{"formula": "germanium", "case": "B_Ge-Li_i associate, defect charge 0, lattice constants taken from experiment", "xc": "DFT-r2SCAN", "remark": "such values missed their lab check; one k-point can split like atoms by about 0.3 eV", "Ge 2p binding-energy shift from the defect-free crystal in the initial-state approximation (average of 3 atoms 5.5 Å from the defect center) [eV]": 0.12}